Calculated properties

| Crystal | Space group | Case | Theory | Remark | Result |
|---|---|---|---|---|---|
| GeTe3Ti | R3m, rhombohedral | - | r2SCAN+D4 | - | density ρ 5.96 g/cm³; energy relative to competing phases 16 meV per atom; density of states at the Fermi energy 0.38 per eV per atom |
| BF6P (210) surface | P2_12_12_1, orthorhombic | - | r2SCAN+rVV10 | perhaps lowered by a distortion | specific surface energy 0.09 J/m^2 |
| CsCuO | I41/acd | temperature: 300 | Boltzmann equation in r2SCAN+U | - | Tr(κph)/3 at 300 K from the phonon Boltzmann equation at the r2SCAN+U level 0.49 W/mK; r2SCAN+U BTE phonon thermal conductivity κph in the direction of poorest heat conduction at 300 K 0.43 W/mK; κ_lat anisotropy ratio (max/min) at 300 K from BTE calculations using r2SCAN with a Hubbard U correction 1.40; average frequency-normalised phonon broadening at 300 K at the r2SCAN+U level 7.5 %; relative coherence contribution to the lattice thermal conductivity at 300 K (r2SCAN+U) 48 % |
| AgGaSi2P4 | I-4 | (211) surface | r2SCAN+rVV10 | may be polar | specific surface energy 1.11 J/m^2 |
| Mo2NaO4Rb | R-3m, rhombohedral | - | r2SCAN+U | - | magnetization M 0.00 Bohr magnetons per atom |
| Bi28K4Sn11Sr28 | P222, orthorhombic | - | Boltzmann equation in r2SCAN+rVV10 | - | off-diagonal share of the phonon thermal conductivity at 300 K (r2SCAN including dispersion interactions) 49 %; κL anisotropy (max/min) at 300 K from the r²SCAN phonon BTE 1.25; smallest eigenvalue of the κL tensor at 300 K (r2SCAN-BTE) 0.26 W/mK; mean phonon Γ/ω (r2SCAN+vdW, 300 K) 4.1 %; orientation-averaged phonon thermal conductivity at 300 K from r²SCAN Boltzmann transport calculations 0.29 W/mK |
| Nb5BeSi2 | I4/mcm | - | PBEsol | - | enthalpy of formation -0.52 eV/atom |
| Ga2Ge3Se (112) surface | I-4m2, tetragonal | - | r2SCAN+rVV10 | - | specific surface energy 0.96 J/m^2 |
| HfOs4Sc2Ta | P4/mmm, tetragonal | - | phonons alone in r2SCAN, at 300 K | - | electronic mean free path ℓ at T = 300 K calculated with r²SCAN 47.7 nm |
| Mg2O3V (10-12) surface | P-3m1, trigonal | - | r2SCAN | - | ionization potential 1.82 eV |
| AuSi | Pmma, orthorhombic | - | Meep, on r2SCAN | - | WGP ER (λ = 365 nm) 34.7 dB; optical transmission through the wire-grid polarizer (WGP) at 365 nm 63 % |
| CaSO4 | P41212 | - | r2SCAN+rVV10 | - | magnetization M 0.00 Bohr magnetons per atom |
| Cs2N4ReSm | Pc, monoclinic | - | DD-r2SCANH | 4f levels left out | offset of the lowest direct gap above the band gap computed with DD-r²SCANH 0.02 eV |
| HK2 | P-3m1, trigonal | - | phonons alone in r2SCAN, at 300 K | - | electronic mean free path ℓ at T = 300 K calculated with r²SCAN 42.3 nm |
| MnV5O12 | C2/m | - | r2SCAN+U | - | average volume per atom 11.6 Å3/atom |
| CSc3Zn (100) surface | Pm-3m, cubic | - | r2SCAN | - | specific surface energy 1.26 J/m^2 |
| BrCY | C2/m, monoclinic | - | linear response in r2SCAN | - | electron-phonon coupling constant λ 0.72 |
| SnGe4S6 | F-43m | - | r2SCAN | - | average volume per atom 30.6 Å3/atom |
| Al2GaLiN4Sr | P4_2/m, tetragonal | - | HSE06 | - | theoretical Eg 4.08 eV |
| AlB12Mg2Ti3 | P6/mmm, hexagonal | - | r2SCAN | - | density ρ 3.65 g/cm³; energy relative to competing phases 4 meV per atom; E_coh per atom 5.94 eV/atom; density of states at the Fermi energy 0.13 per eV per atom |
| Ag2Br6Cd4I18Mg7 | P312, trigonal | - | r2SCAN+rVV10 | - | enthalpy of formation -1.03 eV/atom |
| Hf3Nd3O14PbSb | P3_121, trigonal | - | r2SCAN | 4f levels left out | theoretical Eg 3.86 eV |
| Al4Ga4OsRu3 | P4mm, tetragonal | gap: HSE06, wavelength: 365, period: 100, width: 30, height: 170 | Meep, on r2SCAN | - | optical transmission through the wire-grid polarizer (WGP) at 365 nm 54 % |
| AlO3Rh | R3m, rhombohedral | - | HSE06 | - | average volume per atom 9.7 Å3/atom |